Simulation summary

PET-OMat-S (machine-learned potential) predicts that TiIn$_3$O$_6$ [R3, No. 146] has a shear modulus (Hill average) of 54.03 GPa, a Young's modulus (Hill average) of 142.9 GPa, an elastic constant C11 of 240.2 GPa, an elastic constant C12 of 122.5 GPa, an elastic constant C13 of 84.74 GPa and an elastic constant C33 of 172.8 GPa.
DFT-HSE06 predicts that a 2D slab of ZrSnS$_4$ has an electron affinity of 5.99 eV.
DFT-r2SCAN predicts that rock-salt scandium monosulfide (ε$_{biax}$ = +0.75% in the (110) plane) has a density of states within about 0.2 eV of the Fermi level of 0.523 states/eV per atom, a mean Fermi velocity of 7.358 10⁵ m/s, an energy relative to the unstrained cell of 1.016 meV/atom and a mean in-plane stress, positive in tension of 1.427 GPa.
RPBE gives Na$_2$TaNbO$_6$ [P4/mmm, No. 123] a formation energy of -2.57 eV per atom.